DFT results

When cyclo[CCHCHCHCHCH] adsorbed on Si-terminated C49-TiSi2(021) (axes a < c < b) is calculated with rev-vdW-DF2, the shortest C-Si distance (adsorbate C, surface Si) is 1.92 Å and the longest intra-adsorbate C-C bond length is 1.42 Å. We ran DFT-PBEsol on KHg2 (space group Imma, No. 74) (structure optimized with r2SCAN, axes chosen so that c > b > a) and found that its Sharvin conductance per unit area through the (001) plane is 0.379 ×10¹⁵ S/m², its Sharvin conductance per unit area through the (100) plane is 0.428 ×10¹⁵ S/m², its Sharvin conductance per unit area through the (010) plane is 0.456 ×10¹⁵ S/m², its Sharvin conductance per unit area through the (110) plane is 0.435 ×10¹⁵ S/m², its Sharvin conductance per unit area through the (101) plane is 0.409 ×10¹⁵ S/m² and its Sharvin conductance per unit area through the (011) plane is 0.404 ×10¹⁵ S/m². We ran rev-vdW-DF2 on Al(N(CH3)2)2Cl adsorbed on the Al/Ni-terminated NiAl(110) surface (remark: this method missed its lab check on binding energies) and found that its ΔG_ads (harmonic approximation, 200 °C, 10 Pa) is -1.08 eV, its ΔG_ads (harmonic approximation, 300 °C, 10 Pa) is -0.77 eV and its ΔG_ads (harmonic approximation, 400 °C, 10 Pa) is -0.45 eV. We ran vdW-DF2 on SiCl2/(2×2)-O/Ir(111) with a quarter monolayer of fcc-site O (non-dissociative adsorption, θ = 0.98 nm⁻²) (remark: a bond of the surface opens) and found that its shortest adsorbate–surface Si–O distance is 1.63 Å. We ran DD-PBE0 on hydrogen-occupied oxygen vacancy (one H) in a-In-Ga-Zn-O, metal atomic ratio In:Ga:Zn = 5:1:3 (12 sampled electron trap sites, E_F at the CBM) (remark: a learned potential made the glass; not checked against measurements) and found that its percentage of sites whose stable charge state is +1 is 100 %. When the gas-phase dissociative electron attachment e⁻ + InCl2(NMe2) → InCl(NMe2) + Cl⁻ is calculated with r²SCAN-D4//ωB97X-D3(BJ) (remark: not checked against measurements), the thermochemical threshold at 0 K is 0.02 eV. We ran scalar-relativistic ωB97M-V on an isolated system of one neutral chlorine atom and one neutral iridium atom (pair energy minus the sum of the isolated-atom energies, lowest state found) (remark: not checked against measurements) and found that its energy relative to the separated atoms at R = 0.3 Å is 7615.5 eV, its energy relative to the separated atoms at R = 0.35 Å is 5103.8 eV, its energy relative to the separated atoms at R = 0.4 Å is 3531.3 eV, its energy relative to the separated atoms at R = 0.45 Å is 2490.0 eV, its energy relative to the separated atoms at R = 0.5 Å is 1792.9 eV and its energy relative to the separated atoms at R = 0.6 Å is 992.8 eV. We ran binary-encounter-Bethe (BEB) theory on Hartree-Fock orbitals with an ωB97M-V threshold on gaseous ZrF3(NH2) (name: amidotrifluorozirconium) (remark: not checked against measurements; Hartree-Fock's electronic state may differ from DFT's) and found that its total cross section for ionization by electron impact at 100 eV is 8.48 Å², its total cross section for ionization by electron impact at 200 eV is 7.64 Å², its total cross section for ionization by electron impact at 500 eV is 4.97 Å² and its total cross section for ionization by electron impact at 1000 eV is 3.14 Å². We ran DFT-PBEsol on polar orthorhombic (Pca21) ZrO2 with Lu on 6.25% of the cation sites and compensating vacancies on 1.56% of the O sites ((111) film at +2% biaxial strain, one quasi-random Zr30Lu2O63 cell, single domain, axis 1 the long one and 3 along the polarization as counted from fluorite) (remark: not checked against measurements) and found that its d33,f along the film normal is 1.84 pm/V. We ran LAK + Landauer transport on substitutional Mo on Al sites at the Σ3 (112)[1-10] STGB in CsCl-structured RuAl (2.29 solute atoms/nm²) (remark: the same calculation in r2SCAN missed its lab check on pure metals' clean boundaries; may not be converged) and found that its solute-induced increase in specific grain boundary resistance is 0.158 fΩ m², its specific resistance is 0.855 fΩ m², its R̄ is 53.9 % and its ballistic Landauer conductance per unit area is 0.6298 ×10¹⁵ S/m². We ran r²SCAN+rVV10 on the etch step (*Si)2(*SiH)GeF + HF(g) + H2O(g) → (*Si)(*SiH)GeF2 + *SiH + H2O(g) (HF breaking the Ge-Si back bond, with H2O as the proton's relay; Ge in place of the reacting Si atom) on Si(100) 2×1 with both atoms of every dimer bearing one H (1.18 nm² supercell) and found that its r(Ge–F) for the newly formed bond, product is 1.74 Å and its r(Si–H) for the newly formed bond, product is 1.49 Å. When the aqueous cleavage of the Si-O bond of Si(OH)2(O⁻)-OSiH3 (a cluster model of SiO2 in an alkali) by OH⁻ (with 3 extra explicit water molecules and 1 M etchant, via an associative route) is calculated with ωB97M-V/SMD//B3LYP-D4 (remark: this method missed its lab check; the change with temperature is unreliable; continuum solvation is poor at so high a charge), the ΔG‡ at 80 °C (maximum rise in G from the reactants or any prior minimum) is 64.6 kJ/mol and the log10 of the per-bond transition state theory rate in s⁻¹ at 80 °C in 1 M etchant is 3.3. When gaseous WOF2 (p = 10 Pa, p(N2) = 100 Pa) is calculated with unimolecular rate theory on ωB97M-V//PBE0-D3(BJ) (remark: this method missed its lab check on main-group rates; the fastest channel needs a change of spin, so may be far slower), the log10 of the upper-bound overall first-order rate of one-step unimolecular decomposition in s⁻¹ at 100 °C is -67.4, the log10 of the upper-bound overall first-order rate of one-step unimolecular decomposition in s⁻¹ at 200 °C is -50.4, the log10 of the upper-bound overall first-order rate of one-step unimolecular decomposition in s⁻¹ at 300 °C is -39.3 and the log10 of the upper-bound overall first-order rate of one-step unimolecular decomposition in s⁻¹ at 400 °C is -31.6. When CN on Al/Ir-terminated IrAl(110) is calculated with rev-vdW-DF2, the shortest C-Ir distance (adsorbate C, surface Ir) is 1.95 Å, the shortest C-Al distance (adsorbate C, surface Al) is 2.21 Å, the shortest N-Al distance (adsorbate N, surface Al) is 2.14 Å and the C-N bond length of the adsorbed species is 1.20 Å. We ran DFT-HSE06 on interstitial Li in monoclinic HfO2 (space group P21/c) (net spin 1 μB at charge 0 and 0 μB at charge -1) (remark: one charge is never the lowest (negative U)) and found that its mass-weighted structural difference ΔQ = (Σ m_i ΔR_i²)^½ between charge states 0 and -1 is 2.52 amu^½ Å and its maximum atomic displacement between charge states 0 and -1 is 0.13 Å. We ran r²SCAN-D4//ωB97X-D3(BJ) on the gas-phase dissociative electron attachment e⁻ + AlH2(hmds) → AlH(hmds) + H⁻ (hmds: bis(trimethylsilyl)amido) (remark: not checked against measurements) and found that its thermochemical threshold at 0 K is 2.73 eV.